Formula, Case, Functional, Remark, Result
monoclinic P21/c ZrO2 with 6.25% cation-site Cr doping and 1.56% of O sites vacant for charge compensation, "stress-free, one quasi-random Zr30Cr2O63 cell", r²SCAN, -, mean static permittivity (at fixed strain) 19.7; lowest principal static permittivity (at fixed strain) 16.6; middle principal static permittivity (at fixed strain) 20.3; highest principal static permittivity (at fixed strain) 22.2
"TiO2:Al,H (rutile, 1 Al_Ti + 1 H_i in 8 f.u.)", "lowest arrangement found, (101) film clamped to the lattice of IrO2, space group P1, the ideal rutile cell's axes, single domain at 0 K and fixed strain", LDA, the same calculation in r2SCAN+rVV10 missed its lab check; for one orientation of the dopants; undoped rutile TiO2 comes out much too soft, mean static permittivity 108; static permittivity normal to the film 121; static permittivity along a 125; static permittivity along b 79.8; static permittivity along c 118